{"formula": "NaIrS2", "sg": "P-3m1", "case": "(11-20) surface, 5.4 Å film", "xc": "DFT-r2SCAN", "nearest-neighbor distance averaged over all atoms [angstrom]": 2.420, "film thickness (nucleus to nucleus) [angstrom]": 3.970, "minimum nearest-neighbour distance [angstrom]": 2.271}
{"formula": "Ta4GeSi", "sg": "P4/mcc", "case": "(101) surface, 5.9 Å film", "xc": "DFT-r2SCAN", "nearest-neighbor distance averaged over all atoms [angstrom]": 2.569, "film thickness (nucleus to nucleus) [angstrom]": 4.591, "minimum nearest-neighbour distance [angstrom]": 2.479}
{"formula": "Rb2AuCl", "sg": "R-3m", "case": "(10-10) surface, 5.4 Å film", "xc": "DFT-HSE06", "nearest-neighbor distance averaged over all atoms [angstrom]": 3.305, "film thickness (nucleus to nucleus) [angstrom]": 4.066, "minimum nearest-neighbour distance [angstrom]": 3.201}
{"formula": "CoCuSn4(11-20) slab", "sg": "No. 166", "case": "4.4 Å thick layer", "xc": "DFT-r2SCAN", "nearest-neighbor distance averaged over all atoms [angstrom]": 2.603, "film thickness (nucleus to nucleus) [angstrom]": 2.394, "minimum nearest-neighbour distance [angstrom]": 2.586}
{"formula": "pyrite-type PbO2(0 0 1) slab", "case": "8.1 Å thick layer", "xc": "DFT-r2SCAN", "nearest-neighbor distance averaged over all atoms [angstrom]": 2.085, "film thickness (nucleus to nucleus) [angstrom]": 7.245, "minimum nearest-neighbour distance [angstrom]": 2.036}
{"formula": "β-Co2As2O7(1 1 0) slab", "case": "5.0 Å thick layer", "xc": "DFT-HSE06", "nearest-neighbor distance averaged over all atoms [angstrom]": 1.742, "film thickness (nucleus to nucleus) [angstrom]": 4.208, "minimum nearest-neighbour distance [angstrom]": 1.664}
{"formula": "Ag2SiTe3(0 1 0) slab", "sg": "No. 14", "case": "7.3 Å thick layer", "xc": "DFT-PBEsol", "nearest-neighbor distance averaged over all atoms [angstrom]": 2.560, "film thickness (nucleus to nucleus) [angstrom]": 6.234, "minimum nearest-neighbour distance [angstrom]": 2.459}
{"formula": "CsMnBr3(10-10) slab", "sg": "No. 194", "case": "19.6 Å thick layer", "xc": "DFT-HSE06", "remark": "not the ground state", "nearest-neighbor distance averaged over all atoms [angstrom]": 2.912, "film thickness (nucleus to nucleus) [angstrom]": 17.70, "minimum nearest-neighbour distance [angstrom]": 2.667}
{"formula": "HfTi2VO8(0 0 1) slab", "sg": "No. 71", "case": "9.9 Å thick layer", "xc": "DFT-r2SCAN", "nearest-neighbor distance averaged over all atoms [angstrom]": 1.878, "film thickness (nucleus to nucleus) [angstrom]": 9.166, "minimum nearest-neighbour distance [angstrom]": 1.751}
{"formula": "Sr2MgRhO6(1 0 0) slab", "sg": "No. 87", "case": "11.0 Å thick layer", "xc": "DFT-r2SCAN", "remark": "not the ground state", "nearest-neighbor distance averaged over all atoms [angstrom]": 2.039, "film thickness (nucleus to nucleus) [angstrom]": 10.31, "minimum nearest-neighbour distance [angstrom]": 1.835}
{"formula": "Mn4Co3Ni(1 1 0) slab", "sg": "No. 123", "case": "4.0 Å thick layer", "xc": "DFT-r2SCAN", "nearest-neighbor distance averaged over all atoms [angstrom]": 2.449, "film thickness (nucleus to nucleus) [angstrom]": 3.325, "minimum nearest-neighbour distance [angstrom]": 2.318}
{"formula": "HfZr2Rh3", "case": "thin (001)-oriented layer, ~15 Å thick, indexed on the ordered crystal's axes, outermost Rh replaced by Ni", "xc": "DFT-PBEsol", "nearest-neighbor distance averaged over all atoms [angstrom]": 2.660, "thickness d from the bottommost to the topmost atom [angstrom]": 12.21, "shortest interatomic distance between a substituted site and the remainder of the film [angstrom]": 2.576}
{"formula": "SrSc4Zn5(1 1 0) slab", "sg": "No. 123", "case": "4.8 Å thick layer", "xc": "DFT-r2SCAN", "nearest-neighbor distance averaged over all atoms [angstrom]": 2.766, "film thickness (nucleus to nucleus) [angstrom]": 3.472, "minimum nearest-neighbour distance [angstrom]": 2.660}
{"formula": "Mg2AgAlS4", "sg": "I-42m", "case": "(100) surface, 11.3 Å film", "xc": "DFT-HSE06", "nearest-neighbor distance averaged over all atoms [angstrom]": 2.304, "film thickness (nucleus to nucleus) [angstrom]": 11.55, "minimum nearest-neighbour distance [angstrom]": 2.174}
{"formula": "Mn3Ge(0001) slab", "sg": "No. 194", "case": "8.2 Å thick layer", "xc": "DFT-PBEsol", "nearest-neighbor distance averaged over all atoms [angstrom]": 2.462, "film thickness (nucleus to nucleus) [angstrom]": 6.502, "minimum nearest-neighbour distance [angstrom]": 2.438}
{"formula": "MgScNiCu(1 1 0) slab", "sg": "No. 216", "case": "8.8 Å thick layer", "xc": "DFT-r2SCAN", "nearest-neighbor distance averaged over all atoms [angstrom]": 2.592, "film thickness (nucleus to nucleus) [angstrom]": 7.592, "minimum nearest-neighbour distance [angstrom]": 2.563}
{"formula": "UFeSi(0 1 0) slab", "sg": "No. 62", "case": "7.7 Å thick layer", "xc": "DFT-r2SCAN", "nearest-neighbor distance averaged over all atoms [angstrom]": 2.207, "film thickness (nucleus to nucleus) [angstrom]": 6.498, "minimum nearest-neighbour distance [angstrom]": 2.146}
{"formula": "Co3Cu2(10-11) slab", "sg": "No. 166", "case": "4.3 Å thick layer", "xc": "DFT-r2SCAN", "nearest-neighbor distance averaged over all atoms [angstrom]": 2.386, "film thickness (nucleus to nucleus) [angstrom]": 3.431, "minimum nearest-neighbour distance [angstrom]": 2.339}
{"formula": "TiMo2Ga2", "sg": "P4/mbm", "case": "(100) surface, 16.7 Å film", "xc": "DFT-r2SCAN", "nearest-neighbor distance averaged over all atoms [angstrom]": 2.524, "film thickness (nucleus to nucleus) [angstrom]": 15.46, "minimum nearest-neighbour distance [angstrom]": 2.430}
{"formula": "ordered W0.5Mo0.5(1 1 1) slab", "sg": "No. 227", "case": "14.5 Å thick layer", "xc": "DFT-r2SCAN", "nearest-neighbor distance averaged over all atoms [angstrom]": 2.629, "film thickness (nucleus to nucleus) [angstrom]": 13.12, "minimum nearest-neighbour distance [angstrom]": 2.474}
{"formula": "Hf3CSb", "sg": "Cmcm", "case": "(100) surface, 7.0 Å film", "xc": "DFT-r2SCAN", "nearest-neighbor distance averaged over all atoms [angstrom]": 2.344, "film thickness (nucleus to nucleus) [angstrom]": 5.918, "minimum nearest-neighbour distance [angstrom]": 2.160}
{"formula": "GdOs2Si2(1 0 0) slab", "sg": "No. 139", "case": "4.1 Å thick layer", "xc": "DFT-PBEsol", "nearest-neighbor distance averaged over all atoms [angstrom]": 2.513, "film thickness (nucleus to nucleus) [angstrom]": 2.811, "minimum nearest-neighbour distance [angstrom]": 2.447}
{"formula": "IrPt(0 0 1) slab", "sg": "No. 141", "case": "7.8 Å thick layer", "xc": "DFT-r2SCAN", "nearest-neighbor distance averaged over all atoms [angstrom]": 2.672, "film thickness (nucleus to nucleus) [angstrom]": 5.837, "minimum nearest-neighbour distance [angstrom]": 2.644}
{"formula": "GaAl4As2Sb3(0 1 0) slab", "sg": "No. 8", "case": "6.3 Å thick layer", "xc": "DFT-HSE06", "nearest-neighbor distance averaged over all atoms [angstrom]": 2.531, "film thickness (nucleus to nucleus) [angstrom]": 4.944, "minimum nearest-neighbour distance [angstrom]": 2.429}
{"formula": "Sr2RhGa(11-20) slab", "sg": "No. 160", "case": "10.7 Å thick layer", "xc": "DFT-r2SCAN", "nearest-neighbor distance averaged over all atoms [angstrom]": 2.755, "film thickness (nucleus to nucleus) [angstrom]": 8.699, "minimum nearest-neighbour distance [angstrom]": 2.374}
{"formula": "Ta3NbP4", "sg": "Imm2", "case": "(100) surface, 6.6 Å film", "xc": "DFT-r2SCAN", "nearest-neighbor distance averaged over all atoms [angstrom]": 2.465, "film thickness (nucleus to nucleus) [angstrom]": 5.456, "minimum nearest-neighbour distance [angstrom]": 2.433}
{"formula": "LaNi4Si2(1 0 1) slab", "sg": "No. 140", "case": "5.1 Å thick layer", "xc": "DFT-r2SCAN", "nearest-neighbor distance averaged over all atoms [angstrom]": 2.352, "film thickness (nucleus to nucleus) [angstrom]": 4.366, "minimum nearest-neighbour distance [angstrom]": 2.266}
{"formula": "Cr2AlC(11-20) slab", "sg": "No. 160", "case": "4.2 Å thick layer", "xc": "DFT-PBEsol", "nearest-neighbor distance averaged over all atoms [angstrom]": 2.039, "film thickness (nucleus to nucleus) [angstrom]": 2.879, "minimum nearest-neighbour distance [angstrom]": 1.847}
{"formula": "BaMgGaSn2(1 0 0) slab", "sg": "No. 119", "case": "9.4 Å thick layer", "xc": "DFT-r2SCAN", "nearest-neighbor distance averaged over all atoms [angstrom]": 2.966, "film thickness (nucleus to nucleus) [angstrom]": 7.491, "minimum nearest-neighbour distance [angstrom]": 2.798}
{"formula": "ordered InP0.2As0.8(1 0 0) slab", "sg": "No. 44", "case": "8.5 Å thick layer", "xc": "DFT-HSE06", "nearest-neighbor distance averaged over all atoms [angstrom]": 2.586, "film thickness (nucleus to nucleus) [angstrom]": 7.029, "minimum nearest-neighbour distance [angstrom]": 2.520}
{"formula": "SrCd2", "case": "thin (110)-oriented layer, ≈11 Å thick, Cd → Ag substitution at the outermost Cd sites", "xc": "DFT-PBEsol", "nearest-neighbor distance averaged over all atoms [angstrom]": 2.968, "thickness d from the bottommost to the topmost atom [angstrom]": 9.398, "shortest interatomic distance between a substituted site and the remainder of the film [angstrom]": 2.733}
{"formula": "LaOBr(1 0 1) slab", "sg": "No. 129", "case": "14.3 Å thick layer", "xc": "DFT-r2SCAN", "nearest-neighbor distance averaged over all atoms [angstrom]": 2.625, "film thickness (nucleus to nucleus) [angstrom]": 13.32, "minimum nearest-neighbour distance [angstrom]": 2.197}